Calculated properties

Task: estimate the r²SCAN result for TiW in Cmmm (remark: metallic, and in good metals electrons carry most of the heat).
Answer: Wiedemann–Franz estimate of the electron thermal conductivity in PBEsol at 300 K 38 W m-1 K-1, B/G ratio 3.63, longitudinal wave velocity 4.76 km s⁻¹, v<sub>t</sub> 2.14 km s⁻¹, mean acoustic wave velocity 2.41 km s⁻¹, characteristic Debye temperature Θ 285 K and minimum phonon thermal conductivity 0.79 W m-1 K-1

Task: estimate the r²SCAN result for Sc<sub>2</sub>HfB<sub>6</sub> in P6/mmm (remark: metallic, and in good metals electrons carry most of the heat).
Answer: Wiedemann–Franz estimate of κ<sub>e</sub> at T = 300 K 77 W m-1 K-1, B/G ratio 0.97, longitudinal wave velocity 9.13 km s⁻¹, v<sub>t</sub> 6.02 km s⁻¹, mean acoustic wave velocity 6.59 km s⁻¹, characteristic Debye temperature Θ 912 K and minimum phonon thermal conductivity 2.5 W m-1 K-1